r²SCAN gives an O atom (bonded to 1 Ga and 2 Zn; 3.39 Å from the defect) at an O vacancy (charge 0; the missing O was bonded to 2 Ga and 1 Zn; nearest metals Ga at 1.5 Å, Ga at 1.7 Å, Ga at 3.5 Å, Ga at 3.6 Å and Zn at 3.6 Å) in amorphous oxide of Ga and Zn in the atomic ratio 1:1 (remark: not checked against measurements; a learned potential made the glass; includes a lasting rearrangement of the glass; with the core hole its sign may differ) an O 1s binding energy shift in the initial-state approximation, relative to the O mean in the pristine film of -0.26 eV and an O 1s binding energy shift without final-state effects, relative to the same atom in the absence of the defect of 0.02 eV.